DFT results

monoclinic HgSb2SeSCl2 in Cm, -2% isotropic strain within the (100) plane | GW (G0W0 from HSE06) | theoretical direct gap Eg,dir 2.404 eV
orthorhombic Cu2Ga4AsPSe4 in C222, lattice fixed to that of Cu2Al4AsPSe4 | DFT-r2SCAN | theoretical direct gap Eg,dir 0.389 eV